DFT results

otherwise adsorbate-free InN(10-10) surface, reaction In(CH3)2* → InCH3* + CH3* (decomposition of an adsorbed fragment; the group's CH3 moves to a surface In atom that is three or more bonds from its site, and its In atom bonds to a surface N atom that is two bonds from its site) at two bonded surface atoms (In-H and N-In(CH3)2), 1.61 nm² cell
functional: r2SCAN+rVV10
remark: the surface rearranged as it relaxed
R(C-In) in the transition-state geometry, new bond: 2.48 Å
R(In-N) in the transition-state geometry, new bond: 2.23 Å
R(In-C) in the transition-state geometry, bond broken: 2.39 Å
lower bound on the size of the imaginary frequency along the reaction coordinate at the TS: 109 1/cm